Calculations on the exchange reaction HfF4(g) + AlCl3(g) → HfClF3(g) + AlCl2F(g) with collision-limit rate theory on r²SCAN-D4//ωB97X-D3(BJ) (remark: not checked against measurements; no saddle was found, and the real rate may be far lower; the pair may be trapped as a complex) yield a log10 of an upper bound on the rate constant in cm³ molecule⁻¹ s⁻¹ (100 °C, high-pressure limit) of -9.6, a log10 of an upper bound on the rate constant in cm³ molecule⁻¹ s⁻¹ (200 °C, high-pressure limit) of -9.6, a log10 of an upper bound on the rate constant in cm³ molecule⁻¹ s⁻¹ (300 °C, high-pressure limit) of -9.6 and a log10 of an upper bound on the rate constant in cm³ molecule⁻¹ s⁻¹ (400 °C, high-pressure limit) of -9.5.
Calculations on gaseous AlCl(SH) (name: chloro(sulfanyl)aluminium) with ωB97X-D3(BJ) yield a Al-Cl distance of 2.104 Å, a Al-S distance of 2.184 Å and a Cl-Al-S angle of 115 degrees.
With PBE0-D3(BJ)//ωB97X-D3(BJ), we obtain for ion-pair dissociation of gaseous MoBr into Mo⁺ and Br⁻ by electron impact (remark: not checked against measurements) a thermochemical threshold energy at 0 K of 7.13 eV.
Calculations on a surface Al atom (bonded to 9 Al, and to Hf of the adsorbate; level with the adsorbate-free surface's top heavy atom; one of 2 alike) beside intact adsorbed HfCl4 on clean Al(111) (adsorption density 0.91 nm⁻²) with PBEsol ΔSCF on r²SCAN+rVV10 geometries (remark: its lab check passed, but had no case like this) yield a core-level Al 2p3/2 binding energy (from the Fermi level, calibrated to one measured line) of 72.48 eV and a core-level Al 2p3/2 binding-energy shift (relative to the substrate's own line) of -0.16 eV.
With harmonic transition-state theory on optB88-vdW//rev-vdW-DF2, we obtain for CH2CCCHCHC* + O* → CHCCCHCHC* + OH* on Rh(211) (remark: the same calculation in rev-vdW-DF2 missed its lab check on barriers) a log10 of the forward rate constant in s⁻¹ (200 °C, per site at unit coverages) of 1.6, a log10 of the forward rate constant in s⁻¹ (300 °C, per site at unit coverages) of 3.7, a log10 of the forward rate constant in s⁻¹ (400 °C, per site at unit coverages) of 5.1 and a log10 of the backward rate constant in s⁻¹ (300 °C, per site at unit coverages) of 1.2.
Calculations on B2H6 on the bare (111) surface of bixbyite Y2O3 (molecular adsorbate, areal density 0.52 nm⁻²) with r²SCAN+rVV10 (remark: not checked against measurements; at best metastable, as a reacted form is lower in r2SCAN+rVV10) yield an adsorption energy (negative if bound) of -0.67 eV.
With r²SCAN, we obtain for an O atom (of a hydroxyl; neighbours Zn at 1.97 Å (which has 4 O), Zn at 2.06 Å (4 O), Zn at 2.46 Å (5 O); H at 1.024 Å; 1.02 Å from the defect) at interstitial H (charge +1; as a hydroxyl; nearest metals Zn at 2.2 Å, Zn at 2.3 Å, In at 2.4 Å, Zn at 2.8 Å and In at 2.9 Å) in amorphous In-Zn mixed oxide with a molar In-to-Zn ratio of 1:1 (remark: such values missed their lab check; a learned potential made the glass) a quadrupole coupling C_Q of ¹⁷O of 3.04 MHz and a field-gradient asymmetry η of 0.62.
With scalar-relativistic MP2, we obtain for an isolated system of one neutral chromium atom and one neutral gallium atom (lowest-energy state found, zero impact parameter, as a function of c.m. collision energy) (remark: not checked against measurements) a distance of closest approach (at 1 eV) of 1.961 Å, a distance of closest approach (at 3 eV) of 1.799 Å, a distance of closest approach (at 10 eV) of 1.535 Å, a distance of closest approach (at 100 eV) of 0.986 Å, a distance of closest approach (at 300 eV) of 0.749 Å and a distance of closest approach (at 1000 eV) of 0.530 Å.
Calculations on the Σ11 (113)[1-10] symmetric tilt grain boundary in bcc Mo with LAK + Landauer transport (remark: the same calculation in r2SCAN missed its lab check) yield a specific resistance of 0.909 fΩ m², a mean electron reflection probability of 51.7 % and a Landauer conductance per area of 0.5685 ×10¹⁵ S/m².
Calculations on the reaction FCO(g) + e⁻ → CF(g) + O⁻(g) with ωB97M-V//ωB97X-D3(BJ) (remark: not checked against measurements) yield a thermochemical threshold energy at 0 K of 5.39 eV.
With HSE06, we obtain for a substitutional Cr impurity at the B site in zinc-blende boron monophosphide [#216] a distance from the Cr atom to its nearest neighbour, P (charge +1) of 2.17 Å, a displacement of the Cr atom from the lattice site (charge +1) of 0.16 Å, a distance from the Cr atom to its nearest neighbour, P (charge 0) of 2.19 Å, a displacement of the Cr atom from the lattice site (charge 0) of 0.13 Å, a distance from the Cr atom to its nearest neighbour, P (charge -1) of 2.18 Å and a displacement of the Cr atom from the lattice site (charge -1) of 0.10 Å.
Calculations on an O atom (neighbours Ga at 1.84 Å (which has 4 O), Ga at 1.89 Å (3 O), Zn at 1.99 Å (4 O); 2.87 Å from the defect) at an O vacancy (charge +1; the missing O was bonded to 2 Ga and 1 Zn; nearest metals Ga at 1.7 Å, Ga at 1.8 Å, Zn at 3.3 Å, Ga at 3.9 Å and In at 3.9 Å) in low-density a-InGaZnO4 (ρ = 5.24 g/cm³) with LAK on r²SCAN geometries (remark: not checked against measurements; a learned potential made the glass; this form is never the stable one in HSE06) yield an isotropic ¹⁷O hyperfine coupling of -73.5 MHz, a principal ¹⁷O hyperfine value (smallest in size) of -65.2 MHz, a principal ¹⁷O hyperfine value (middle in size) of -65.4 MHz and a principal ¹⁷O hyperfine value (largest in size) of -90.1 MHz.
Calculations on an isolated pair of neutral F and Ni atoms (lowest electronic state found, relative to the separate atoms) with scalar-relativistic MP2 (remark: not checked against measurements; less sure, as one determinant describes the pair poorly) yield an interaction energy (1.5 Å apart) of -3.870 eV.
Calculations on the gas-phase reaction Ru(allyl)2 → Ru(allyl) + allyl with PBE0-D3(BJ) (remark: a ground state's spin is unsure) yield a shortest Ru-C distance to the leaving ligand in the reactant of 2.047 Å, a longest Ru-C distance to the leaving ligand in the reactant of 2.162 Å, a total Wiberg-Mayer bond order to the leaving ligand of 1.70, a Bader charge on the leaving ligand in the reactant of -0.30 e and an electronic dissociation energy to unrelaxed fragments of 380 kJ/mol.
With scalar-relativistic r²SCAN, we obtain for an isolated system of one neutral carbon atom and one neutral chromium atom (lowest-energy state found, zero impact parameter, as a function of c.m. collision energy) (remark: not checked against measurements) a distance of closest approach (at 1000 eV) of 0.3306 Å and a distance of closest approach (at 3000 eV) of 0.2033 Å.
Calculations on a gain peak (mostly the symmetric C-H stretch of CH3 bonded to C) in the infrared difference spectrum (after less before, reacting groups only, field normal to the surface, 20 cm-1 line width) of the step Ge-H* + Hf(NEtMe)4 → Ge-Hf(NEtMe)3* + HNEtMe on 2×1-reconstructed (100) face of germanium with one hydrogen atom chemisorbed on every dimer atom (simulation cell of 1.3 nm²) with r²SCAN+rVV10 (remark: not checked against measurements; this method's intensities are noisy on Si and Ge, and weak ones by twofold or more; the product may have lower forms) yield an infrared intensity gained (per cell, as that of one line of the same height) of 69 km/mol.
With HSE06 ΔSCF on r²SCAN+rVV10 geometries, we obtain for a surface Si atom (bonded to 3 O, and to O of the adsorbate; 1.5 Å below the adsorbate-free surface's top heavy atom) beside reacted O3 (split into CH3O (with CH3 from the slab, with no bond to the surface) and O2 (on C and Si)) on a-SiO2 (4.1 Si-CH3/nm²) (adsorption density 0.69 nm⁻²) (remark: its lab check passed, but had no case like this; one small patch, and a learned potential made the glass; other products may be lower) a core-level Si 2p3/2 binding energy (from the vacuum level of the adsorbate-free surface, calibrated to one measured line) of 107.99 eV and a core-level Si 2p3/2 binding-energy shift (relative to the substrate's own line) of -0.11 eV.
With HSE06, we obtain for Cl on O's site next to N on O's site in beta-Ga2O3 [C2/m] (in its lowest form at each charge) (remark: not checked against measurements) a relaxation volume (charge 0) of 12.4 Å³, a slope of the formation energy with tensile biaxial strain in the (001) plane (charge 0) of -158 meV/% and a slope of the formation energy with tensile strain under uniaxial stress along [100] (charge 0) of -40 meV/%.
Calculations on polar orthorhombic ZrO2 with Ti substituting for 6.25% of the cations ((001)-oriented film at +3% epitaxial strain, biaxial, one Zr30Ti2O64 special quasirandom structure, uniform switching through the Pbcm phase, oxygen ions passing through the cation planes) with r²SCAN+rVV10 yield a mean travel of the anions relative to the cations of 0.830 Å and an effective charge of an anion over its travel of -2.09 e.
Calculations on a surface Ti atom (bonded to 6 O; 1.5 Å below the adsorbate-free surface's top heavy atom) beside reacted MoF6 (split into F5MoO (with O from the slab, on Ti) and F (on Ti)) on TiO2(001) (anatase, hydroxylated, terminal OH at 4.7 nm⁻²) (adsorption density 0.78 nm⁻²) with HSE06 ΔSCF on r²SCAN+rVV10 geometries (remark: its lab check passed, but had no case like this; the real surface's full reconstruction is left out; other products may be lower; less sure for a transition metal in a compound) yield a core-level Ti 2p3/2 binding-energy shift (relative to the substrate's own line) of 0.03 eV.
Calculations on splitting of chemisorbed CH2CHNH2 into adsorbed CHCHNH2 and a hydrogen adatom on Si-terminated NiSi2(111) with harmonic transition-state theory on optB88-vdW//rev-vdW-DF2 (remark: the same calculation in rev-vdW-DF2 missed its lab check on barriers) yield a log10 of the forward rate constant in s⁻¹ (200 °C) of 2.5, a log10 of the forward rate constant in s⁻¹ (300 °C) of 4.7, a log10 of the forward rate constant in s⁻¹ (400 °C) of 6.2, a log10 of the backward rate constant in s⁻¹ (300 °C, per site at unit coverages) of 2.3 and a log10 of the reaction probability per collision from the gas (300 °C) of -5.2.
Calculations on an α-In2Se3 homobilayer (both tetrahedrally coordinated sides at the outer surfaces) switching from AbBcA BaCcB to AbBcA CbAaC by interlayer sliding (under -2% biaxial strain, stacking listed bottom to top, anions in uppercase) with rev-vdW-DF2 (remark: not checked against measurements; a layer's own planes slip at some shifts, so it may keep its form only by symmetry; sensitive to the choice of valence shells) yield an energy of a shear domain wall (Frenkel-Kontorova model) of 0.647 eV/nm, an energy of a tensile domain wall (Frenkel-Kontorova model) of 1.216 eV/nm and a width of a tensile domain wall (Frenkel-Kontorova model) of 6.32 nm.
With r²SCAN-D4/SMD//B3LYP-D4 with 12 explicit outer waters, we obtain for the aqueous equilibrium [Ga(H2O)6]³⁺ + C2O4²⁻ ⇌ [Ga(C2O4)(H2O)4]⁺ + 2 H2O (ligand, in any protonation state: oxalate) (remark: the same calculation in ωB97M-V/SMD missed its lab check; the method's mean absolute error on like measurements is 1.9 log units) a log10 of the binding constant at 25 °C of 11.9.
With a collision-limit estimate on CCSD(T)//PBE0-D3(BJ), we obtain for the gas-phase reaction Ru(CO)4(PH3) → Ru(CO)4 + PH3 (remark: not checked against measurements) a log10 of an upper bound on the high-pressure rate constant in s⁻¹ (200 °C) of 4.4, a log10 of an upper bound on the high-pressure rate constant in s⁻¹ (300 °C) of 6.7 and a log10 of an upper bound on the high-pressure rate constant in s⁻¹ (400 °C) of 8.3.